single Cu adatom on Cu(100) with 25% of the surface-layer atoms replaced by Pb by r²SCAN+rVV10 (remark: this method missed its lab check on metal adatoms; the added element's arrangement is assumed; one such structure, met by chance) → adsorption energy from the free atom, once it has entered or rearranged the surface -3.819 eV